DFT results

Task: estimate the r²SCAN+rVV10 result for Sb2Te(0001) on top of Ba2ZnBi2(010) (remark: this method failed a lab check: work of separation).
Answer: work of separation per unit area 0.532 J/m²

Q: What does r²SCAN+rVV10 give for SrS(100) on top of Bi2Se3(0001)?
A: The work of separation per unit area is 0.318 J/m², the minimum atom–atom distance between film and substrate is 3.34 Å and the interface dipole Δ is -0.423 eV.

Q: What does r²SCAN+rVV10 give for NiAl(110) on top of GaF3(10-14) (remark: this method failed a lab check: work of separation)?
A: The work of separation per unit area is 1.44 J/m².

Task: estimate the r²SCAN+rVV10 result for Fm-3m GeTe(100) on I-42m Cu2CdGeSe4(001).
Answer: work of separation per unit area 0.551 J/m², minimum atom–atom distance between film and substrate 2.83 Å and interface dipole Δ -0.281 eV

Q: What does r²SCAN+rVV10 give for R-3m Sb(0001) on Fm-3m Au(111), fit 2?
A: The work of separation per unit area is 1.14 J/m², the minimum atom–atom distance between film and substrate is 2.65 Å and the Φ(Sb) − Φ(Au) is -0.730 eV.

Q: What does r²SCAN+rVV10 give for P63/mmc Co(10-10) on R-3m KTbS2(10-11) (remark: this method failed a lab check: work of separation)?
A: The work of separation per unit area is 1.12 J/m².

Task: estimate the r²SCAN+rVV10 result for ZnCr2O4(111) on top of Ba4Ta2O9(0001).
Answer: work of separation per unit area 1.33 J/m², minimum atom–atom distance between film and substrate 1.95 Å and interface dipole Δ 2.90 eV

Task: estimate the r²SCAN+rVV10 result for LaCuOS(102) on top of TlBr(110), lattice match 2.
Answer: work of separation per unit area 0.768 J/m², minimum atom–atom distance between film and substrate 2.51 Å and interface dipole Δ -0.0183 eV